At the DFT-HSE06 level, Be2Ge2PAs3 (No. 5) shows a calculated largest spacing between adjacent energy levels near the Fermi level of 1.385 eV and a calculated HOMO-LUMO gap of 1.385 eV. According to DFT-HSE06, platinum replacing silicon in davemaoite (monocalcium silicate) (No. 221) (1 in 8) has a calculated largest spacing between adjacent energy levels near the Fermi level of 4.116 eV and a calculated HOMO-LUMO gap of 4.116 eV.